DFT results

pristine Cu(100), ordered monolayer of the phosphonic acid C18H39O3P (R-PO(OH)2 → RPO3H* + ½ H2, R = octadecyl), 4.51 molecules per nm², 2 per cell
functional: optB88-vdW on rev-vdW-DF2 geometries
remark: this kind of calculation missed its lab check; such changes were mostly too negative; noisy by about 0.05 eV
work-function modification Δϕ due to the coating: -0.81 eV

pristine Mo(110), ordered monolayer of the sulfonic acid C12H26O3S (R-SO3H → RSO3* + ½ H2, R = dodecyl), 3.58 molecules per nm², 1 per cell
functional: BEEF-vdW on rev-vdW-DF2 geometries
remark: this kind of calculation missed its lab check; such changes were mostly too negative
work-function modification Δϕ due to the coating: -2.57 eV

pristine Ru(0001), ordered monolayer of the carboxylic acid C7H6O2 (R-COOH → RCOO* + ½ H2, R = phenyl), 4.54 molecules per nm², 2 per cell
functional: rev-vdW-DF2
remark: this kind of calculation missed its lab check; such changes were mostly too negative
work-function modification Δϕ due to the coating: -1.83 eV

clean (-111) surface of monoclinic HfO2, ordered monolayer of the sulfonic acid C6H6O3S (R-SO3H → RSO3* + H*, R = phenyl, H* on a surface anion), 2.29 molecules per nm², 1 per cell
functional: rev-vdW-DF2
remark: this kind of calculation missed its lab check; such changes were mostly too negative
work function change upon coating (vacuum level shift, no band bending): -0.46 eV

pristine W(110), ordered monolayer of the sulfonic acid C10H5F17O3S (R-SO3H → RSO3* + ½ H2, R = 1H,1H,2H,2H-perfluorodecyl), 3.54 molecules per nm², 1 per cell
functional: optB88-vdW on rev-vdW-DF2 geometries
remark: this kind of calculation missed its lab check; such changes were mostly too negative; noisy by about 0.05 eV
work-function modification Δϕ due to the coating: -1.15 eV

pristine α-Al2O3(0001), ordered monolayer of the carboxylic acid C13H26O2 (R-COOH → RCOO* + H*, R = dodecyl, H* on a surface anion), 2.56 molecules per nm², 1 per cell
functional: optB88-vdW on rev-vdW-DF2 geometries
remark: this kind of calculation missed its lab check; such changes were mostly too negative
work function change upon coating (vacuum level shift, no band bending): -0.22 eV

clean (001) surface of monoclinic WO3, ordered monolayer of the alcohol C18H38O (R-OH → RO* + H*, R = octadecyl, H* on a surface anion), 3.69 molecules per nm², 2 per cell
functional: optB88-vdW on rev-vdW-DF2 geometries
remark: this kind of calculation missed its lab check; such changes were mostly too negative; protons moved, so the layer isn't quite the equation's product
work function change upon coating (vacuum level shift, no band bending): -1.81 eV

pristine Ag(111), ordered monolayer of the thiol C2H6S (R-SH → RS* + ½ H2, R = ethyl), 5.56 molecules per nm², 2 per cell
functional: rev-vdW-DF2
remark: this kind of calculation missed its lab check; without the metal adatoms that real thiolates bind; such changes were mostly too negative
work-function modification Δϕ due to the coating: -0.62 eV

bare Co(0001), ordered monolayer of the sulfonic acid C18H38O3S (R-SO3H → RSO3* + ½ H2, R = octadecyl), 4.76 molecules per nm², 1 per cell
functional: rev-vdW-DF2
remark: this kind of calculation missed its lab check; such changes were mostly too negative
work-function modification Δϕ due to the coating: -2.03 eV

β-Si3N4(0001) terminated with 6.0 OH nm⁻² and 6.0 NH nm⁻², ordered monolayer of the silanetriol C11H26O3Si (O-H* + R-Si(OH)3 → O-Si(OH)2R* + H2O, R = undecyl), 2 molecules per nm², 1 per cell
functional: optB88-vdW on rev-vdW-DF2 geometries
remark: this kind of calculation missed its lab check; such changes were mostly too negative; the silanes aren't cross-linked
work function change upon coating (vacuum level shift, no band bending): -0.26 eV

pristine anatase TiO2(101), ordered monolayer of the thiol C12H23F3S (R-SH → RS* + H*, R = 12,12,12-trifluorododecyl, H* on a surface anion), 3.88 molecules per nm², 3 per cell
functional: r2SCAN+rVV10 on rev-vdW-DF2 geometries
remark: this kind of calculation missed its lab check; such changes were mostly too negative; protons moved, so the layer isn't quite the equation's product
work function change upon coating (vacuum level shift, no band bending): 0.29 eV

bare Rh(111), ordered monolayer of the phosphonic acid C12H27O3P (R-PO(OH)2 → RPO3H* + ½ H2, R = dodecyl), 4.6 molecules per nm², 2 per cell
functional: rev-vdW-DF2
remark: this kind of calculation missed its lab check; such changes were mostly too negative
work-function modification Δϕ due to the coating: -1.84 eV

pristine Au(111), ordered monolayer of the phosphonic acid C12H27O3P (R-PO(OH)2 → RPO3* + H2, R = dodecyl), 3.92 molecules per nm², 2 per cell
functional: r2SCAN+rVV10 on rev-vdW-DF2 geometries
remark: this kind of calculation missed its lab check; such changes were mostly too negative; without the herringbone reconstruction
work-function modification Δϕ due to the coating: 0.29 eV